1. Be-substituted polar orthorhombic ZrO2 with Be on 3.12% of cation sites and 1.56% of the O sites vacant to compensate it, (111) layer under equibiaxial strain of 0%, one Zr31BeO63 special quasi-random cell, domain-wall-free switching through Pbcm with oxygen displaced across the cation layers: HSE06 on r²SCAN+rVV10 geometries theoretical band gap (at the transition state) 4.69 eV
2. single-layer PtSe2 capped with an oppositely oriented MgCl2 monolayer in the AbC BaC arrangement, bottom-up stacking notation, uppercase anions, strained into a commensurate 1×1 cell: optB86b-vdW (remark: not checked against measurements) theoretical band gap 1.30 eV
3. vacancy-compensated Ga-doped ZrO2 in the antipolar Pbca structure, 12.5% Ga on cation sites, 3.12% V_O on O sites, lattice-matched to the polar phase's (111) plane under 0% biaxial strain, own minimum-energy orientation, cation disorder from a single Zr28Ga4O62 SQS: DFT-LDA (remark: not checked against measurements) theoretical band gap (counting any defect levels) 3.65 eV
4. wurtzite AlN in which Si replaces 8.33% of the cations and C replaces 8.33% of the anions, zero pressure, single Al44Si4C4N44 SQS realization, lowest switching path found with all atoms free to move independently, 48 f.u.: HSE06 on r²SCAN+rVV10 geometries theoretical band gap (at the transition state) 4.56 eV
5. monoclinic (P21/c) HfO2 with Ga on 9.38% of the cation sites and V on 9.38% of the cation sites, stress-free, one quasi-random Hf26Ga3V3O64 cell: HSE06 on r²SCAN+rVV10 geometries (remark: not checked against measurements) theoretical band gap (counting any defect levels) 3.39 eV
6. 16-formula-unit rock-salt MgO supercell with 1 Ti_Mg and 1 V_Mg, most stable ordering identified (I4/mmm), optimized at zero stress: HSE06 on r²SCAN+rVV10 geometries (remark: not checked against measurements) theoretical band gap 5.01 eV
7. perovskite SrZrO3 supercell of 8 formula units with 1 Zr replaced by Sc and another 1 by Nb, most stable ordering identified (P-1), optimized at zero stress: r²SCAN+rVV10 (remark: not checked against measurements) theoretical band gap 3.45 eV
8. Be-substituted polar orthorhombic Hf0.5Zr0.5O2 with Be on 3.12% of cation sites and 1.56% of the O sites vacant to compensate it, lattice-matched to the polar phase's (001) plane under +2% biaxial strain, own minimum-energy orientation, cation disorder from a single Zr16Hf15BeO63 SQS: DFT (PBEsol) (remark: not checked against measurements) theoretical band gap (counting any defect levels) 3.86 eV
9. Ca-substituted polar orthorhombic ZrO2 with Ca on 6.25% of cation sites and 3.12% of the O sites vacant to compensate it, (111) thin film under 0% biaxial strain, one quasirandom Zr30Ca2O62 supercell: HSE06 on r²SCAN+rVV10 geometries (remark: not checked against measurements; the polar phase is strongly distorted) theoretical band gap (counting any defect levels) 5.33 eV
10. La-substituted polar orthorhombic HfO2 with La on 6.25% of cation sites and 1.56% of the O sites vacant to compensate it, lattice-matched to the polar phase's (001) plane under 0% biaxial strain, own minimum-energy orientation, cation disorder from a single Hf30La2O63 SQS: HSE06 on r²SCAN+rVV10 geometries (remark: not checked against measurements) theoretical band gap (counting any defect levels) 5.05 eV
11. SnS-type SnSiSeTe monolayer with Si and Te on top and Sn and Se on the bottom, geometry optimization started from a polar phase: HSE06 on r²SCAN+rVV10 geometries (remark: not checked against measurements; another form is lower than the polar one) theoretical band gap 0.80 eV
12. zinc and tin co-doped zinc blende GaN, 12.5 at.% Zn and 12.5 at.% Sn on the cation sublattice, relaxed lattice parameters and positions (zero stress), one Ga36Zn6Sn6N48 SQS, no configurational averaging: DFT (PBEsol) (remark: the same calculation in HSE06 missed its lab check) theoretical band gap (counting any defect levels) 0.68 eV